Calculated properties

the reaction SiF(CH3)2* → SiFCH3* + CH3* on Pt(111); optB88-vdW//rev-vdW-DF2 (remark: not checked against measurements); reaction energy with each species adsorbed separately -0.47 eV
clean Cu(100), reaction ZnEt2 → ZnEt* + Et* (dissociative adsorption), 1.01 nm² slab cell; r2SCAN+rVV10 (remark: not checked against measurements); energy change on going from the separated reactants to the product -1.65 eV; energy of the product at the best site found, relative to the separated reactants -1.80 eV
adsorbed CH3CH2CH3 → adsorbed CH3CHCH3 + adsorbed H on η2-CuAl(001) with Al/Cu termination, lattice axes labelled so that b < c < a; rev-vdW-DF2 (remark: not checked against measurements); reaction energy with each species adsorbed separately -0.03 eV
H atom transfer from adsorbed CH2CHNCH2 to the Al-terminated NiAl(100) surface, leaving CH2CHNCH*; rev-vdW-DF2 (remark: not checked against measurements); reaction energy with each species adsorbed separately 0.37 eV
reaction ZrF* + H* → Zr* + HF* on Si-terminated ZrSi2(021) (axes c < a < b); rev-vdW-DF2 (remark: this method puts whole depositions too far uphill); reaction energy with each species adsorbed separately 2.48 eV
conversion of adsorbed W(CH3)6 and adsorbed hydrogen into adsorbed W(CH3)5 and adsorbed CH4 on W(110); rev-vdW-DF2 (remark: this method puts whole depositions too far uphill); reaction energy with each species adsorbed separately -3.40 eV
the reaction SiH3SiH* → SiH3* + SiH* on Co/Si-terminated CoSi2(110); RPBE//rev-vdW-DF2 (remark: not checked against measurements); reaction energy with each species adsorbed separately -0.29 eV
Ge(111) with a monolayer of H (one on each outermost Ge atom), etch step (*Ge)GeBr3 → *GeBr + GeBr2(g) (GeBr2 leaving), periodic slab with a lateral area of 1.25 nm²; HSE06-D3(BJ)//r2SCAN+rVV10 with a ωB97M-V cluster correction (remark: r2SCAN+rVV10 missed its lab check on desorption); energy change on reaction to the separated products 1.05 eV
(101)-oriented alpha-cristobalite SiO2 with a silanol number of 4.9 OH/nm2 (all single silanols), reaction O-GaEt2* + N2H4 → O-GaEt(NHNH2)* + C2H6 (co-reactant's ligand exchange; following O-H* + GaEt3 → O-GaEt2* + C2H6; the grafted Ga is bonded to one O and one OH of the surface), periodic cell with a 1.63 nm² cross section; rev-vdW-DF2//r2SCAN+rVV10 (remark: not checked against measurements); E(separated products) − E(separated reactants) -0.61 eV; final-state energy with the by-product desorbed, referenced to the isolated reactants (best site found) -0.75 eV; ΔE_rxn from separated reactants to products still adsorbed on the surface -0.89 eV; desorption energy of the gas-phase product 0.27 eV
the reaction CH3OH* → CH3O* + H* on Ru(0001) precovered with 3.1 Me-amd per nm², 1.59 nm² cell, Me-amd: N,N'-dimethylacetamidinate; RPBE//rev-vdW-DF2 (remark: not checked against measurements); reaction energy with each species adsorbed separately 0.79 eV
Si28B6P4O75 glass (a borophosphosilicate with Si, B and P in the atomic proportions 14:3:2), reaction P-O + HBr → P-Br + H-O of one molecule with one P-O bond, averaged over 3 representative bonds; r2SCAN+rVV10 (remark: this method missed its lab check on reaction energies; the glass is a bond-switching model; at some sites it includes a lasting rearrangement of the glass); energy change on reaction, starting from the free gas and the gas-free glass (negative when favoured) 0.75 eV
amorphous Si2N2O, reaction Si-N + H2S → Si-SH + H-N of one molecule with one Si-N bond, mean over 3 typical bonds; r2SCAN on r2SCAN+rVV10 geometries (remark: the same calculation in r2SCAN+rVV10 missed its lab check on reaction energies; a learned potential made the glass; many such bonds gave no path; at some sites the attacked bond doesn't fully break); energy change on reaction, starting from the free gas and the gas-free glass (negative when favoured) 3.12 eV
the reaction SiFN(CH3)2* → N(CH3)2* + SiF* on Si/Ti-terminated C54-TiSi2(131) (axes a < b < c); r2SCAN+rVV10//rev-vdW-DF2 (remark: not checked against measurements); reaction energy with each species adsorbed separately 0.47 eV
hydroxylated monoclinic HfO2(-111), with 2.3 terminal OH and 2.3 bridging OH per nm², reaction O-H* + GeBr4 → O-GeBr3* + HBr (first ligand exchange), 1.31 nm² cell; r2SCAN+rVV10 (remark: not checked against measurements); final-state energy with the by-product desorbed, referenced to the isolated reactants (best site found) -0.62 eV
loss of SiH3 from adsorbed Si3H8, giving SiH3SiH2* and SiH3*, on Si-terminated NbSi2(10-12) already carrying 7.8 CH3O per nm², simulation cell of 1.53 nm² in the surface plane; optB88-vdW//rev-vdW-DF2 (remark: not checked against measurements; the surface itself rearranges; an adsorbed state may be short-lived; it may split as it lands; the layer rearranges into a higher form than its reference, and a lower one may exist); reaction energy with each species adsorbed separately 1.14 eV
hydrogenated amorphous silicon, with 10% H (modelled as H12Si108), reaction Si-Si + HBr → Si-Br + H-Si of one molecule with one Si-Si bond, lowest found in a search over such bonds; r2SCAN+rVV10 (remark: this method missed its lab check on reaction energies; a learned potential made the glass; some cells of the glass have a lower form); energy change on reaction, starting from the free gas and the gas-free glass (negative when favoured) -1.60 eV